DFT results

amorphous Ga-Zn oxide (Ga:Zn = 5:1), Ga atom (bonded to 3 O and 1 H; to 4 O without the defect; 1.65 Å from the defect) at an O vacancy holding one H (charge +1; as H on metal; the missing O was bonded to 3 Ga and 1 Zn; nearest metals Ga at 1.7 Å, Ga at 2.1 Å, Ga at 2.3 Å, Zn at 2.8 Å and Ga at 3.5 Å) by DFT (r2SCAN) (remark: not checked against measurements; a learned potential made the glass; without the cell's charged background, about 0.2 eV higher per unit of positive charge; with the core hole its sign may differ) → initial-state gallium 1s core-electron binding energy minus its mean value in the film without defects 0.64 eV, Ga 1s BE shift (initial state only, same atom, defective minus pristine) 0.64 eV
single H atom adsorbed on Mo(211) by r2SCAN+rVV10 (remark: the slab's magnetism may be an artefact) → shortest adatom–Mo bond length at the saddle point of the hop with the lowest activation energy 1.85 angstrom, adatom height at the transition state of the easiest hop, relative to the clean surface's outermost atom 0.65 angstrom, Bader charge at the saddle point for the most favorable hop -0.44 e, abs(μ_spin) on the adatom (Hirshfeld, easiest-hop saddle) 0.00 Bohr magnetons